| formula | space group | system | method | remark | result |
|---|---|---|---|---|---|
| maldonite (Au$_2$Bi) | - | - | DFT-r2SCAN | - | density of states N(E) averaged over approximately E$_F$ ± 0.2 eV 0.217 states/eV per atom |
| ZrVAs$_2$Cl$_2$ | - | atomically thin sheet | AM05 | - | density of states N(E) averaged over approximately E$_F$ ± 0.2 eV 0.667 states/eV per atom |
| Au3Ni | Pm-3m | on the lattice of Pt3Ni | rSCAN | doubtful | density of states N(E) averaged over approximately E$_F$ ± 0.2 eV 0.449 states/eV per atom |
| Ni$_3$Sn$_2$Sb$_2$ | Cm | - | DFT-PBE | - | density of states N(E) averaged over approximately E$_F$ ± 0.2 eV 0.407 states/eV per atom |
| bcc elemental antimony | - | - | DFT-PBE | - | density of states N(E) averaged over approximately E$_F$ ± 0.2 eV 0.639 states/eV per atom |
| Heusler MnPd$_2$Ge | Fm$\bar{3}$m | under biaxial strain of +3% in the (001) plane | WC | - | density of states N(E) averaged over approximately E$_F$ ± 0.2 eV 0.596 states/eV per atom; Fermi-surface average of v$_F$ 4.725 10⁵ m/s; electron spin polarization in an energy window around E$_F$ -18.74 %; largest local spin magnetic moment μ$_{spin}$ 3.747 μ_B |
| MgNi2Sn | Fm-3m | - | WC | - | density of states N(E) averaged over approximately E$_F$ ± 0.2 eV 0.496 states/eV per atom; Fermi-surface average of v$_F$ 6.521 10⁵ m/s |
| GaNi2Al | Fm-3m | - | DFT-PBE | - | density of states N(E) averaged over approximately E$_F$ ± 0.2 eV 0.438 states/eV per atom; Fermi-surface average of v$_F$ 7.068 10⁵ m/s |